Simulation summary

Compound; Case; Method; Remark; Result
glassy Ni22Zr78; -; r2SCAN meta-GGA; "a learned potential made the glass; this method failed its lab check"; "thermal conductivity at 100 K 2.07 W m-1 K-1; thermal conductivity at 150 K 2.91 W m-1 K-1; thermal conductivity at 200 K 3.71 W m-1 K-1; thermal conductivity at 250 K 4.49 W m-1 K-1; thermal conductivity at 400 K 6.89 W m-1 K-1; thermal conductivity at 500 K 8.54 W m-1 K-1"
amorphous LaAlO3; H on O's site, mean over sites, Fermi level at the valence band's top, against H2 molecules and O2 molecules; r2SCAN meta-GGA; "the same calculation in HSE06 failed its lab check; a learned potential made the glass"; "formation energy of the defect with charge +1 2.07 eV; formation energy of the defect with charge 0 6.00 eV; formation energy of the defect with charge -1 9.77 eV"
Al0.51Sr0.49O1.255 glass; -; r2SCAN meta-GGA; a learned potential made the glass; total dielectric constant (electronic + ionic) 10.488
LaAlHfOxNy glass (La:Al:Hf = 81:14:5, O:N = 95:5); -; r2SCAN meta-GGA; a learned potential made the glass; total dielectric constant (electronic + ionic) 25.434
As16Ge15Te69 glass; -; r²SCAN+rVV10; a learned potential made the glass; density 5.39 g/cm^3
SiSrOxNy glass (Si:Sr = 89:11, O:N = 37:63); -; r²SCAN with HSE06's shift; a learned potential made the glass; "calculated Tauc-plot optical bandgap 4.726 eV; n(633 nm) 1.858"
Ge35Sb14Se29Te22 glass; -; r²SCAN+rVV10; "a learned potential made the glass; this method failed its lab check; its conductivities tend to be low"; Allen-Feldman thermal conductivity at 600 K 0.176 W m-1 K-1
C26O10Si64 glass (2.358 g/cc); -; r²SCAN+rVV10; a learned potential made the glass; P -5.4 GPa